Simulation summary

| Compound | Symmetry | Theory | Result |
|---|---|---|---|
| LiP5 | No. 33 | DFT (r2SCAN) | b-axis hole effective mass 0.55 mₑ; a-axis hole effective mass 0.81 mₑ; m_h* (∥ c) 0.91 mₑ |
| RbLiSO4 | P21/c | DFT (r2SCAN) | b-axis hole effective mass 11 mₑ; hole effective mass at 27° from the a* axis 13 mₑ; hole effective mass along a direction 8° from [10−1] 37 mₑ |